First-principles data

Task: estimate the r2SCAN result for Re in an interstitial position in hafnium carbide (HfC) [#225].
Answer: net Bader charge of rhenium 0.49 e, Re site moment, m(Re) 0 μ_B, Ω_rel 27.5 Å3, closest Re-C contact 1.95 Å and closest Re-Hf contact 2.25 Å